DFT-r2SCAN run on CuAu3Zn in C2/c finished: interband ε2 (3 eV) = 7.4, interband ε2 (5 eV) = 5.2
DFT-r2SCAN run on Ti2NiN in Cmcm finished: interband ε2 (0.5 eV) = 71, interband ε2 (0.75 eV) = 36, interband ε2 (1 eV) = 27, interband ε2 (1.25 eV) = 24, interband ε2 (1.5 eV) = 27, interband ε2 (2 eV) = 23
DFT-r2SCAN run on MgZrAgZn in F-43m finished: interband ε2 (0.5 eV) = 5.4, interband ε2 (0.75 eV) = 14, interband ε2 (1 eV) = 25, interband ε2 (1.25 eV) = 33, interband ε2 (1.5 eV) = 24, interband ε2 (2 eV) = 15
DFT-r2SCAN run on Ca4ZnAl3 in Pmm2 finished: interband ε2 (0.5 eV) = 34, interband ε2 (0.75 eV) = 30, interband ε2 (1 eV) = 30, interband ε2 (1.25 eV) = 29, interband ε2 (1.5 eV) = 23, interband ε2 (2 eV) = 12
DFT-r2SCAN run on MgIn6Ga8 in R-3 finished: interband ε2 (3 eV) = 7.4, interband ε2 (5 eV) = 1.5
DFT-r2SCAN run on Pd2CuSi4 in R-3m finished: interband ε2 (0.5 eV) = 48, interband ε2 (0.75 eV) = 49, interband ε2 (1 eV) = 34, interband ε2 (1.25 eV) = 22, interband ε2 (1.5 eV) = 18, interband ε2 (2 eV) = 17
DFT-r2SCAN run on Rh3Ir4 in I4/mmm finished: interband ε2 (3 eV) = 16, interband ε2 (5 eV) = 4.2
r²SCAN+rVV10 run on Sn4Sb2P in R-3m finished: interband ε2 (0.5 eV) = 40, interband ε2 (0.75 eV) = 41, interband ε2 (1 eV) = 70, interband ε2 (1.25 eV) = 104, interband ε2 (1.5 eV) = 79, interband ε2 (2 eV) = 37
DFT-r2SCAN run on VMoRhIr in Pmmm finished: interband ε2 (3 eV) = 28, interband ε2 (5 eV) = 10
DFT-r2SCAN run on WP2 in Cmc21 finished: interband ε2 (3 eV) = 14, interband ε2 (5 eV) = 20
DFT-r2SCAN run on Sc2MgSiC in P4/mmm finished: interband ε2 (3 eV) = 16, interband ε2 (5 eV) = 7.4
DFT-r2SCAN run on YPd7Ga2 in I4/mmm finished: interband ε2 (3 eV) = 12, interband ε2 (5 eV) = 8.0
DFT-r2SCAN run on HfTaB4 in Immm finished: interband ε2 (0.5 eV) = 49, interband ε2 (0.75 eV) = 38, interband ε2 (1 eV) = 29, interband ε2 (1.25 eV) = 22, interband ε2 (1.5 eV) = 18, interband ε2 (2 eV) = 14
DFT-r2SCAN run on Mn2Co4Zn2C in I4/mmm finished: interband ε2 (3 eV) = 14, interband ε2 (5 eV) = 7.5
DFT-r2SCAN run on Sc3NiRh2Ga3 in P-62m finished: interband ε2 (3 eV) = 14, interband ε2 (5 eV) = 8.3
DFT-r2SCAN run on Sr2MgPt4Si3 in P-4m2 finished: interband ε2 (0.5 eV) = 84, interband ε2 (0.75 eV) = 50, interband ε2 (1 eV) = 30, interband ε2 (1.25 eV) = 20, interband ε2 (1.5 eV) = 16, interband ε2 (2 eV) = 10
DFT-r2SCAN run on YZr2Zn in Immm finished: interband ε2 (3 eV) = 15, interband ε2 (5 eV) = 7.0
DFT-r2SCAN run on SrIn2Sn in P21/m finished: interband ε2 (0.5 eV) = 60, interband ε2 (0.75 eV) = 34, interband ε2 (1 eV) = 26, interband ε2 (1.25 eV) = 26, interband ε2 (1.5 eV) = 26, interband ε2 (2 eV) = 26
DFT-r2SCAN run on La2Ni4AlP3 in P-4m2 finished: interband ε2 (0.5 eV) = 59, interband ε2 (0.75 eV) = 28, interband ε2 (1 eV) = 17, interband ε2 (1.25 eV) = 16, interband ε2 (1.5 eV) = 15, interband ε2 (2 eV) = 13
DFT-r2SCAN run on YNbGe in P4/nmm finished: interband ε2 (3 eV) = 18, interband ε2 (5 eV) = 8.2
DFT-r2SCAN run on Ti8In in I4/mmm finished: interband ε2 (3 eV) = 16, interband ε2 (5 eV) = 5.2
DFT-r2SCAN run on Ag4Ga in Fdd2 finished: interband ε2 (0.5 eV) = 76, interband ε2 (0.75 eV) = 63, interband ε2 (1 eV) = 62, interband ε2 (1.25 eV) = 36, interband ε2 (1.5 eV) = 23, interband ε2 (2 eV) = 16
DFT-r2SCAN run on V5W5Cr2 in C2/m finished: interband ε2 (3 eV) = 19, interband ε2 (5 eV) = 19
DFT-r2SCAN run on LiIrAl2 in Fm-3m finished: interband ε2 (3 eV) = 8.7, interband ε2 (5 eV) = 7.2
DFT-r2SCAN run on Zr4Sb3 in I-43d finished: interband ε2 (0.5 eV) = 61, interband ε2 (0.75 eV) = 47, interband ε2 (1 eV) = 31, interband ε2 (1.25 eV) = 26, interband ε2 (1.5 eV) = 20, interband ε2 (2 eV) = 14
DFT-r2SCAN run on Zr2Cu2Sn in Cmmm finished: interband ε2 (3 eV) = 13, interband ε2 (5 eV) = 9.0
DFT-r2SCAN run on La2YAu3 in Cmmm finished: interband ε2 (3 eV) = 4.6, interband ε2 (5 eV) = 8.8
DFT-r2SCAN run on LaZn2Al5 in Immm finished: interband ε2 (3 eV) = 19, interband ε2 (5 eV) = 5.1
DFT-r2SCAN run on YNiCuSn in F-43m finished: interband ε2 (3 eV) = 11, interband ε2 (5 eV) = 11
DFT-r2SCAN run on MgPt2In3 in Pmc21 finished: interband ε2 (0.5 eV) = 130, interband ε2 (0.75 eV) = 76, interband ε2 (1 eV) = 46, interband ε2 (1.25 eV) = 34, interband ε2 (1.5 eV) = 26, interband ε2 (2 eV) = 20
DFT-r2SCAN run on CaRuBN in P4/nmm finished: interband ε2 (3 eV) = 8.7, interband ε2 (5 eV) = 5.2
r²SCAN+rVV10 run on ScTe in Fm-3m finished: interband ε2 (0.5 eV) = 12, interband ε2 (0.75 eV) = 5.0, interband ε2 (1 eV) = 4.8, interband ε2 (1.25 eV) = 4.9, interband ε2 (1.5 eV) = 3.7, interband ε2 (2 eV) = 2.2